Q: What does PBEsol give for Sc3In2N5 [R-3m, rhombohedral]?
A: The bulk elastic modulus is 200 GPa.

Q: What does LDA give for As substituting for Si in fluorite-type CoSi2 [Fm-3m] (1 in 16)?
A: The lattice parameter a is 5.289 angstrom, the mean dopant–neighbour distance over the 4 closest atoms is 2.295 angstrom and the atomic volume change ΔΩ/Ω0 is 0.900 %.

Q: What does PBE+D3(BJ) give for a freestanding sheet of MnBiInTe4 [R3m, rhombohedral] (2 monolayers)?
A: The cleavage energy Ecl is 0.5 J m⁻².

Task: estimate the PBEsol result for Si5C3Ge2 [I-4m2, tetragonal].
Answer: electronic density of states near the Fermi level (within about 0.4 eV) 0.217 states/eV per atom

Task: estimate the PBEsol result for Mn2CoNiP2(010) [P2_1/m, monoclinic] (5.1 Å thick film).
Answer: mean nearest-neighbour (NN) spacing 2.218 angstrom, slab thickness between the outermost nuclei 3.594 angstrom and minimum nearest-neighbour distance 2.111 angstrom

Task: estimate the LDA result for antifluorite Mg2Ge [Fm-3m].
Answer: average volume per atom 21 Å3/atom

Q: What does r2SCAN give for a (110) slab of RuIrSi2 (~15 Å thick, outermost Ru replaced by Co)?
A: The vacuum work function is 4.9 eV.

Task: estimate the r2SCAN result for Gd3InN [Pm-3m, cubic].
Answer: E_form -1.1 eV/atom

Q: What does PBE give for SnGe3 [P3m1, trigonal]?
A: The E_form is 0.1 eV/atom.

Task: estimate the rev-vdW-DF2 result for monoclinic InSe [C2/m].
Answer: theoretical lowest direct band-gap energy E_dir 0.968 eV
When InSe (hexagonal layered) is measured, the smallest direct gap is 1.4 eV.

Q: What does PBE give for Zr at the Hf position (ZrHf) (next to 3 C and 3 N) in Hf2CN [R-3m, rhombohedral] (-0.5% (0001) biaxial strain ({111} of the parent cubic lattice), 1 out of 16 replaced)?
A: The electronic density of states near the Fermi level (within about 0.4 eV) is 0.238 states/eV per atom.

Task: estimate the PBEsol result for Bi at the Ge position (BiGe) (next to 3 S) in Ge3SSeTe [P3m1, trigonal] (1 out of 12).
Answer: theoretical largest energy gap near the Fermi level 0.250 eV and theoretical electronic gap between occupied and empty levels 0.000 eV